Computed values

Compound & Symmetry & Case & Method & Result \\
\hline
trigonal Zr₂S (112̄0) surface & P3̄m1, no. 164 & t_film = 7.0 Å & r2SCAN & work function φ 3.31 eV \\
orthorhombic CrPdAs & Pnma, no. 62 & - & PBEsol & formation energy -0.18 eV per atom \\
MgLa2ZrO6 & P21/c & Ba substituting for La, 1 in 8 & r²SCANh & calculated widest gap in the density of states around EF 4.600 eV; calculated gap between the highest occupied and lowest unoccupied levels 1.119 eV; cell spin magnetic moment 1 μB; largest atomic spin magnetic moment 0.701 μB \\
cubic ZrNiCu₄ & F4̄3m, no. 216 & vanadium replacing Zr, x_V = 12.5% & r2SCAN & electronic DOS in a window of about ±0.4 eV centered on the Fermi energy 0.487 states/eV per atom \\